Interstitial O next to interstitial O in monoclinic HfO2 (P21/c) (charge +1, spin 1/2, about C1 symmetry, nucleus: Hf with 8 O at 2.08 to 2.26 Å, 2.21 Å from the atom with the most spin) was studied in r2SCAN on HSE06 geometries (remark: the isotropic part lacks core polarization), where its isotropic component of the ¹⁷⁷Hf hyperfine tensor equals -13.5 MHz and its b(¹⁷⁷Hf) in A∥ = a + 2b equals -0.45 MHz.